Calculated properties

Formula & Space group & Theory & Remark & ΔEf [eV per atom] \\
\hline
V2WSi5Ge & C2, no. 5 & DFT (LDA) & doubtful: it includes the strain energy of another functional's geometry & -0.43 \\
LaAu & Pnma, no. 62 & DFT-HSE06 & doubtful: it includes the strain energy of another functional's geometry & -0.84 \\
YClBr2 & C2/m & PET-MAD-S 1.6+D3(BJ) (machine-learned potential) & - & -2.47 \\
Ba2SrV2O8 & R-3m & DFT-PBEsol & - & -2.94 \\
Al3SbAs2 & Cmcm, no. 63 & MACE-MPA-0 (machine-learned potential) & - & -0.14 \\
ZnCdSn2O6 & R3, no. 146 & DFT-r2SCAN & - & -1.67 \\
Al4GaP2As3 & Cm, no. 8 & WC & doubtful: it includes the strain energy of another functional's geometry & -0.48 \\
Ti4MoC4 & I4/m & DFT-PBEsol & - & -0.78 \\
WV3Se8 & Cm & rev-vdW-DF2 & - & -0.67 \\
Zr2CoNiGe2 & Pmc21, no. 26 & r²SCAN+rVV10 & - & -0.76 \\
Pd2Se3 & Pbcn, no. 60 & DFT-r2SCAN & - & -0.29 \\
La2PTe & Pmmn, no. 59 & DFT-HSE06 & - & -1.87 \\
KFeCl3 & C2/m, no. 12 & SevenNet-0 (machine-learned potential) & - & -1.32 \\
Y2TiInN & P4/mmm, no. 123 & r²SCAN+D3(BJ) & - & -1.13 \\
PdSe6I2 & P-1, no. 2 & PET-OMat-S+D3(BJ) (machine-learned potential) & doubtful: it relaxed to a cell whose proportions differ from the given one's by over 8% & -0.18 \\
Y3MnAl3Si2 & P-62m, no. 189 & PET-OMat-S (machine-learned potential) & not the ground state & -0.63 \\
TiNb3C3 & R3m & DFT-r2SCAN & - & -0.71 \\
NbNi2Te2Se & P21/m, no. 11 & DFT-PBEsol & doubtful: it includes the strain energy of another functional's geometry & -0.36 \\
Cs4Ca2Cl4IBr3 & Amm2, no. 38 & DFT-r2SCAN & - & -2.39 \\
Li9Si2Ge & Immm, no. 71 & DFT-PBEsol & - & -0.25 \\
HfZr2SnO8 & P-42m, no. 111 & MACE-MPA-0 (machine-learned potential) & - & -3.09 \\
Ag3PO3 & R3c, no. 161 & DFT-PBEsol & - & -0.81 \\
Sc3UCu8Si8 & I4mm, no. 107 & DFT-PBEsol & - & -0.43 \\
SrZnGa & P63/mmc, no. 194 & PET-OMat-S (machine-learned potential) & doubtful: it relaxed to a cell whose proportions differ from the given one's by over 8% & -0.37 \\
Mg4SnTe4Se & Cm, no. 8 & DFT-PBEsol & - & -0.70 \\
CrP4 & C2/c & MS0 & - & -0.24 \\
Au3Cu2 & I4/mmm, no. 139 & r²SCAN+D3(BJ)+SOC & doubtful: it includes the strain energy of another functional's geometry & -0.05 \\
MgHfZrZn & P4mm, no. 99 & r²SCAN+SOC & - & -0.10 \\
Sn6Se4S & C2, no. 5 & DFT-HSE06 & doubtful: it includes the strain energy of another functional's geometry & -0.25 \\
Mg2PtSn & P4/mmm, no. 123 & WC & doubtful: it includes the strain energy of another functional's geometry & -0.52 \\
Sc2Si3Ge3 & C2/m, no. 12 & r²SCAN+SOC & doubtful: it includes the strain energy of another functional's geometry & -0.35 \\
CaAuInGa & Cmc21, no. 36 & r²SCAN-L & doubtful: it includes the strain energy of another functional's geometry & -0.54 \\